Simulation summary

PBEsol run on NaHf2N3 (P-3m1) (remark: doubtful) finished: direction-averaged hole mass mh (harmonic mean) = 0.460 m0